Simulation summary

Formula; Case; Theory; Remark; Result
NH2* on Cu(111); 0.9 nm² surface supercell; optB88-vdW//rev-vdW-DF2; lies above a mixture of thinner and denser layers in rev-vdW-DF2; mean formation energy per adsorbate at 10.0 per nm², against NH3(g) and H2(g) 0.22 eV
*WBr2 → *WBr + *Br on t-WSi2(112) (tetragonal phase, Si-terminated); -; rev-vdW-DF2; this method puts whole depositions too far uphill; ΔE_rxn (species adsorbed separately) -0.28 eV
amorphous TiO2 with 4.1 OH per nm²; MoO2Cl2 adsorbed, 1.46 nm² cell; ωB97M-V//r²SCAN+rVV10; "not checked against measurements; one patch of a glass that a learned potential made"; molecular adsorption energy (negative if bound) -1.32 eV
amorphous InGaZnO4 of low density (5.24 g/cm³); "O atom (bonded to 1 In, 1 Ga and 2 Zn; 2.69 Å from the defect) at an O vacancy holding one H (charge -1; as H on metal; the missing O was bonded to 2 In and 1 Ga; nearest metals In at 1.6 Å, In at 2.0 Å, In at 2.9 Å, In at 3.5 Å and Ga at 3.5 Å)"; r²SCAN; "not checked against measurements; a learned potential made the glass; metals trap two of the electrons, and in HSE06 such forms are almost never as stable as charge +1; without the cell's charged background, about 0.2 eV higher per unit of positive charge; with the core hole its sign may differ"; "initial-state oxygen 1s core-electron binding energy minus its mean value in the film without defects 0.19 eV; initial-state ΔBE(O 1s) vs. the same atom without the defect 0.19 eV"